When rock salt magnesium selenide (Fm-3m, no. 225) is calculated with DFT (PBEsol), the Poisson's ratio (Hill average) is 0.222, the longitudinal speed of sound in a polycrystal is 5.422 km/s, the transverse speed of sound in a polycrystal is 3.241 km/s and the elastic Debye temperature is 391.9 K.